Calculated properties

formula  symmetry  case  theory  remark  result
amorphous Al$_{2}$O$_{3}$ surface with an OH density of 7.2 nm⁻²  -  inhibitor layer of imidazole (bound by imidazole → imidazole*), 1.11 nm² cell  rev-vdW-DF2//r2SCAN+rVV10  r2SCAN+rVV10 missed its lab check on layers' densities and losses; one patch of a glass that a learned potential made; the slab has a lower form  reaction energy per added molecule from 0 to 0.9 per nm² -1.45 eV
non-crystalline In–Ga–Zn oxide with [In]:[Ga]:[Zn] = 3:1:1  -  Zn atom (bonded to 4 O and 1 H; to 4 O without the defect; 1.85 Å from the defect) at interstitial H (charge -1; as H on metal; nearest metals In at 1.8 Å, Zn at 1.9 Å, Ga at 2.7 Å, In at 2.9 Å and In at 3.3 Å)  HSE06 on r2SCAN geometries  such values missed their lab check; a learned potential made the glass; usually not the lowest form at this charge; the sign means little, as η is near 1  ⁶⁷Zn quadrupole coupling constant (C_Q) 10.8 MHz
S in place of one Mo atom 3.0 Å below the Mo(100) surface  -  -  BEEF-vdW on rescaled rev-vdW-DF2 geometries  the same calculation in rev-vdW-DF2 missed its lab check on pure metals  formation energy of substitutional S on the Mo site relative to H$_{2}$S(g) − H$_{2}$(g) and Mo(s) 1.07 eV; energy of segregation from the corresponding site 4.6 Å deep to this site (negative if favorable) -0.76 eV
adsorbed SiH$_{2}$CH$_{2}$CHCH$_{2}$ on the Si-terminated (011) surface of MnP-type RhSi (axis convention b < a < c)  -  -  rev-vdW-DF2  -  sum of net atomic Bader charges over the adsorbate -0.38 e; Δφ on adsorption at 1.58 nm² per adsorbate -0.28 eV; highest harmonic vibrational frequency of the adsorbate 3038 1/cm
β-ZrF$_{4}$(100) with one additional formula unit of ZrF$_{4}$  -  reaction Zr* + 4 F* + 2 CH4(g) → ZrF2(CH3)2(g) + 2 HF(g) at the added Zr atom (originally bonded to 6 F), 1.54 nm² cell  RPBE//r2SCAN+rVV10  r2SCAN+rVV10 missed its lab check on which materials etch  overall reaction energy per removed atom 4.54 eV
amorphous InGaO_x (In/Ga = 2/1)  -  O atom (bonded to 3 In and 1 Ga at 1.95 to 2.39 Å), defect-free, quenched sample 2  LAK on r2SCAN geometries  such values missed their lab check; a learned potential made the glass  electric quadrupole coupling constant C_Q of the O-17 nucleus 2.48 MHz
gas-phase ion-pair formation e⁻ + 1-C4F8 → CF2CFCF2⁺ + CF3⁻ + e⁻  -  parent molecule: octafluoro-1-butene  PBE0-D3(BJ)//ωB97X-D3(BJ)  not checked against measurements  thermochemical threshold E$_{th}$(0 K) 9.70 eV
sinoite (Si$_{2}$N$_{2}$O)  -  fluorine substitutional on oxygen neighboring hydrogen at an interstitial site (F$_\text{O}$–H$_\text{i}$), charge -1, spin 1/2, about Cs symmetry, nucleus: Si with 1 O at 1.64 Å and 3 N at 1.72 to 1.73 Å, 3.07 Å from the atom with the most spin, mean of 2 alike  r2SCAN on HSE06 geometries  this charge is never the stable one  Voronoi spin population of the atom 0.009 electrons
pair of neutral Ti and Pd atoms in vacuum  -  lowest electronic state found, spin-unrestricted  scalar-relativistic r2SCAN  -  ⟨S²⟩ at 0.6 Å 2.50; ⟨S²⟩ at 0.7 Å 2.02; ⟨S²⟩ at 0.8 Å 2.03; ⟨S²⟩ at 0.9 Å 2.04; ⟨S²⟩ at 1 Å 2.04; ⟨S²⟩ at 1.1 Å 2.03
hcp Os  -  (10-11) top surface, current along [-12-10], single crystal with fully diffuse surfaces  r2SCAN + a Boltzmann size-effect model  -  electrical resistivity as a 5 nm thin film at 295 K 13.6 uOhm cm; electrical resistivity as a 10 nm thin film at 295 K 11.1 uOhm cm; electrical resistivity as a 20 nm thin film at 295 K 9.72 uOhm cm
amorphous InGaO_x (In/Ga = 1/5)  -  O atom (neighbours Ga at 1.83 Å (which has 5 O), Ga at 1.89 Å (4 O), Ga at 1.99 Å (6 O)), defect-free, quenched sample 2  r2SCAN ΔSCF  not checked against measurements; a learned potential made the glass  ΔBE(O 1s) relative to the O mean in the defect-free film -0.34 eV
pair of neutral Ar and Nb atoms in vacuum  -  lowest electronic state found, head-on collision, by centre-of-mass energy  scalar-relativistic MP2  not checked against measurements  minimum interatomic separation R$_{min}$ in a collision at 1000 eV 0.554 Å; minimum interatomic separation R$_{min}$ in a collision at 3000 eV 0.3787 Å
Ba5Sn3  I4/mcm  r2SCAN structure  GGA-PBEsol  -  resistivity–mean free path product for transport along a, constant-λ approximation 82.9 ×10⁻¹⁶ Ω m²; resistivity–mean free path product for transport along c, constant-λ approximation 240 ×10⁻¹⁶ Ω m²; ρλ product (constant mean free path, from the direction-averaged conductivity) 106 ×10⁻¹⁶ Ω m²
SiH(NMe2)3 adsorbed on hydroxylated hexagonal La2O3(0001), with 10.0 OH per nm²  -  coverage 0.83 per nm², intact  r2SCAN+rVV10  not checked against measurements; one of several forms of this termination; the surface is metastable, as it has a lower form  binding energy to the surface (negative if bound) -0.94 eV
an extra Mo atom in amorphous Cu50Zr50  -  relaxed from the largest voids, mean over sites  r²SCAN  a learned potential made the glass  Mo magmom, relaxed site 0.0 Bohr magnetons; d$_{NN}$ of Mo at its relaxed site 2.55 Å
(0001) face of ruthenium with 25% of its hcp hollows filled by oxygen in a 2×2 superstructure  -  C atom (bonded to O and Ru, and to 3 Ru of the surface; one of 3 alike) of intact adsorbed tricarbonyl(2,3-dimethylbutadiene)ruthenium, coverage 0.99 per nm²  RPBE ΔSCF on r2SCAN+rVV10 geometries  its lab check passed, but had no case like this; at best metastable, as a reacted form is lower  C 1s core-level binding energy (CLBE, Fermi-level reference, aligned to one measured peak) 285.45 eV
gas-phase reaction AuMe(OH2) → AuMe + H2O  -  -  PBE0-D3(BJ)  this method missed its lab check  bond dissociation enthalpy (BDE) at 298 K 65.8 kJ/mol; entropy of reaction at 298 K and 1 bar 115 J/(mol K)
Ga$_{2}$O$_{3}$ in the amorphous phase  -  Ga atom (bonded to 4 O; 3.45 Å from the defect) at an O vacancy holding one H (charge -1; as H on metal; the missing O was bonded to 3 Ga; nearest metals Ga at 1.5 Å, Ga at 1.7 Å, Ga at 2.2 Å, Ga at 2.9 Å and Ga at 3.4 Å)  r²SCAN  such values missed their lab check; a learned potential made the glass; metals trap two of the electrons, and in HSE06 such forms are almost never as stable as charge +1; includes a lasting rearrangement of the glass  ⁷¹Ga quadrupolar coupling constant C_Q -22.5 MHz; quadrupole asymmetry parameter η 0.12
gaseous tetrakis(dimethylamido)molybdenum (Mo(NMe2)4)  -  C atom (bonded to 3 H and N; one of 8 alike), isolated molecule  r2SCAN+rVV10  -  min. C-H bond distance 1.09 Å; longest C-H bond distance 1.10 Å; d(C–N) 1.45 Å
alpha-quartz SiO$_{2}$  -  boron substitutional on silicon neighboring a germanium substitutional on silicon (BSi–GeSi), charge 0, spin 1/2, about C1 symmetry, nucleus: Si with 4 O at 1.61 to 1.62 Å, 3.65 Å from the atom with the most spin  HSE  -  Voronoi spin population of the atom 0.000 electrons
gas-phase reaction GeCl3(NiPr2) → GeCl3(NHiPr) + propene  -  -  ωB97M(2)//PBE0-D3(BJ)  not checked against measurements  ΔH‡ (298 K), one step 279.1 kJ/mol
single HF molecule on freestanding graphene with a pore formed by removing one six-carbon ring and capping each of the 6 edge atoms with one H  -  -  HSE06-D3(BJ) on r2SCAN+rVV10 geometries  r2SCAN+rVV10 missed its lab check on the few such cases measured; partly strain, at r2SCAN+rVV10's lattice constant  potential energy at the permeation saddle point relative to infinite gas–sheet separation 0.82 eV; through-plane migration barrier (physisorbed state → TS) 0.99 eV
aqueous cleavage of the Ga-O bond of Ga(OH)2(H2O)-OGa(OH)2(H2O) (a cluster model of Ga2O3) by oxalic acid  -  3 further explicit waters, etchant at 1 mol/L, a path on which the metal first binds the new group  PBE0-D3(BJ)/SMD//B3LYP-D4  this method missed its lab check; the metal has fewer neighbors than in many solids, so may react far more easily than its film; the metal may hold too few waters; ωB97M-V's barriers on metals are below measured ones; forms with a further bridge, which can be much lower, were left out  Gibbs free energy barrier at 25 °C (largest rise from the reactants or any preceding minimum) 51.7 kJ/mol; log10 of the Eyring rate constant per bond (s⁻¹) at 25 °C and 1 M etchant 3.7
tetragonal HfSiO$_{4}$  #141  silicon monovacancy (VSi), net spin 1 μB at charge -1 and 2 μB at charge -2, in a metastable form at charge -2  HSE  one charge is never the lowest (negative U)  (−/2−) defect level above the top of the valence band 6.14 eV; (−/2−) defect level below the bottom of the conduction band 1.10 eV
second intermediate in the aqueous cleavage of the Si-N bond of Si(NH2)3-N(SiH3)2 (a cluster model of silicon nitride) by water (helped by H2PO4⁻)  -  3 further explicit waters, etchant at 1 mol/L, associative path; at this point: adduct  B3LYP-D4/C-PCM  -  distance between the central Si and the leaving N 1.776 Å; Si–O bond distance (new bond) 1.745 Å; angle between the newly bound group and the leaving group at the reaction center 99 °
gas-phase reaction WCl6 + HF → WFCl5 + HCl  -  -  transition-state theory on CCSD(T)//PBE0-D3(BJ)  not checked against measurements; the barrier from the reactants' complex may be much higher  log10 of the pseudo-first-order rate constant in s⁻¹ at 100 Pa of co-reactant and 200 °C -6.7; log10 of the pseudo-first-order rate constant in s⁻¹ at 100 Pa of co-reactant and 300 °C -4.9; log10 of the pseudo-first-order rate constant in s⁻¹ at 100 Pa of co-reactant and 400 °C -3.6
polar orthorhombic (Pca21) Hf0.5Zr0.5O2  -  (001) film at -3% biaxial strain, one quasi-random Hf16Zr16O64 cell, uniform polarization reversal through the tetragonal structure  r²SCAN  the same calculation in r2SCAN+rVV10 missed its lab check; real films switch at far lower fields  ideal coercive field from the steepest point of the switching energy profile, forward 16.7 MV/cm; intrinsic coercive field from the maximum slope of the switching path, backward 16.5 MV/cm
amorphous InGaO_x (In/Ga = 1/1)  -  H atom (neighbours Ga at 1.54 Å (which has 3 O); nearest O at 2.66 and 2.68 Å) at an O vacancy holding one H (charge -1; as H on metal; the missing O was bonded to 2 In and 1 Ga; nearest metals In at 1.8 Å, In at 2.1 Å, Ga at 2.1 Å, In at 3.7 Å and Ga at 3.7 Å)  HSE06 on r2SCAN geometries  such values missed their lab check, which had only other elements; a learned potential made the glass; metals trap two of the electrons, and in HSE06 such forms are almost never as stable as charge +1  quadrupolar coupling C_Q(²H) 0.083 MHz; quadrupole asymmetry parameter η 0.08
polar orthorhombic HfO$_{2}$ (space group 29) with cation-site Ba at 3.12% and compensating O vacancies on 1.56% of the O sublattice  -  (001) film at +1% biaxial strain, one quasi-random Hf31BaO63 cell, single domain, axis 1 the long one and 3 along the polarization as counted from fluorite  LDA  not checked against measurements  elastic constant C$_{11}$ 366 GPa; elastic constant C$_{22}$ 371 GPa; elastic constant C$_{33}$ 361 GPa; elastic constant C$_{23}$ 119 GPa; elastic constant C$_{13}$ 112 GPa; elastic constant C$_{12}$ 132 GPa
reaction cyclo[CH(CH$_{2}$CH$_{3}$)CH$_{2}$CH$_{2}$CH$_{2}$CH$_{2}$]* → cyclo[C(CH$_{2}$CH$_{3}$)CH$_{2}$CH$_{2}$CH$_{2}$CH$_{2}$]* + H* on Al-terminated RuAl(100)  -  -  optB88-vdW//rev-vdW-DF2  not checked against measurements  reaction energy for separately adsorbed reactants and products 0.18 eV
two layers of pseudomorphic Ni on Cu(100)  -  -  GGA-PBEsol  the added element's arrangement is assumed  E$_{vac}$ − E$_{F}$ 5.04 eV
gaseous As2H4  -  name: diarsane  B2GP-PLYP-D3(BJ)//ωB97X-D3(BJ)  not checked against measurements  adiabatic EA 0.03 eV; vertical detachment energy of the anion 0.73 eV